Crystal	Symmetry	Method	Formation energy [eV/atom]
monoclinic CoFeLi4S4	Pm	r2SCAN	-1.08
monoclinic SSe2Zr	P21/m	r2SCAN+rVV10	-1.29
triclinic AgAl3O5	P-1	r2SCAN	-2.77
Sr2VO4F	P21/c	r2SCAN	-3.29
hexagonal FeScSe3	P-6m2	r2SCAN+rVV10	-0.97
orthorhombic IrLaS3	Pnma	r2SCAN	-1.50
triclinic CoF5MoO	P1	r2SCAN+U+rVV10	-2.46
monoclinic O5Sn2V	C2/m	r2SCAN+U+rVV10	-1.84
orthorhombic BaFeSn	Pmma	r2SCAN	-0.41
monoclinic BaCu3O4	P2/m	r2SCANh	-1.25
trigonal Mn2Ru3Sn	P-3m1	r2SCAN	-0.15
TiSbO2	P-3m1	r2SCAN+U+rVV10	-2.13
orthorhombic CoCuFeNiO4	Pbca	r2SCAN+U	-1.24
LiBa3Sc2GaAs2O5	I-4m2	r2SCANh	-2.62
GaHfSbO6	P21	r2SCAN+rVV10	-2.50
TaV2In	P63/mmc	r2SCAN	0.23